{"compound": "ZrNiPt2", "space_group": "No. 139", "method": "phonons alone in PBEsol, at 300 K", "mean free path of electrons at 300 K [nm]": 11.3}